Computed values

r2SCAN predicts that ordered W$_{0.5}$Mo$_{0.5}$Cr (space group Fm-3m) has an imaginary part of the interband dielectric function at 0.5 eV of 27, an imaginary part of the interband dielectric function at 0.75 eV of 32, an imaginary part of the interband dielectric function at 1 eV of 34, an imaginary part of the interband dielectric function at 1.25 eV of 59, an imaginary part of the interband dielectric function at 1.5 eV of 39 and an imaginary part of the interband dielectric function at 2 eV of 33. r2SCAN gives Cs$_{2}$GaH$_{3}$O$_{14}$P$_{4}$ (space group P2$_{1}$/c) a magnitude of the Ga quadrupole coupling constant of 5.45 MHz and a highest zero-field quadrupole resonance frequency of the Ga nuclei of 2.82 MHz. r2SCAN predicts that KMo$_{2}$O$_{8}$Tl$_{3}$ (space group P-3m1) has a r²SCAN energy gap without spin-orbit interaction of 3.62 eV. r2SCAN predicts that CsGaO$_{4}$Ti (space group Cm) has a Cs 5p orbital occupancy per atom of 5.9, a DOS-weighted average of E − E$_{VBM}$ over occupied Cs 5p states of -6.30 eV, a Ga 4s orbital occupancy per atom of 0.4, a DOS-weighted average of E − E$_{VBM}$ over occupied Ga 4s states of -5.11 eV, a Ga 4p orbital occupancy per atom of 0.8 and a DOS-weighted average of E − E$_{VBM}$ over occupied Ga 4p states of -2.92 eV. r2SCAN predicts that scheelite LiErF4 (remark: 4f levels left out) has an E$_{hull}$ of 0.0 meV/atom and a ρ$_{calc}$ of 6.01 g/cm3. In experiments on it, the density is 5.86 g/cm³ (scheelite, from lattice constants). r2SCAN gives GdNi$_{2}$Sn$_{2}$ (space group P4/nmm) a plasma frequency ω$_{p}$ of 3.82 eV, an rms Fermi velocity ⟨v_F²⟩^(1/2) of 4.60 ×10⁵ m/s, a ρ·λ of 16.6 ×10⁻¹⁶ Ω m², a minimum plasma energy ħω_p of 3.82 eV, a largest principal plasma frequency of 3.83 eV and a product of resistivity and electron mean free path along the most favourable axis of 16.1 ×10⁻¹⁶ Ω m². r2SCAN gives In$_{3}$RhTi$_{4}$ (space group P4/mmm) a ρλ figure of merit along the worst transport axis of 61.7 ×10⁻¹⁶ Ω m². r2SCAN predicts that Ca2Pd5Sb2 (space group P4/mmm) has a hyperbolic spectral bandwidth Δ(ħω) of 0.00 eV and an average imaginary part of the interband relative permittivity (800–2500 nm) of 24.